Simulation summary

compound  symmetry  case  method  remark  E<sub>seg</sub> per Nb atom (bulk → relaxed cleavage surface, negative values weaken cohesion) [eV]  relaxed (W<sub>sep</sub> − W<sub>sep</sub>,pure)/W<sub>sep</sub>,pure [%]
Ir  Fm-3m  (111) cleavage through a layer of substitutional Nb on Ir sites, Nb coverage 3.91 atoms nm⁻² or 1 per 4 primitive 1×1 cells, no net cell charge, cleavage through a 2.22 Å interlayer gap  r²SCAN  this method missed its lab check  0.23  2.9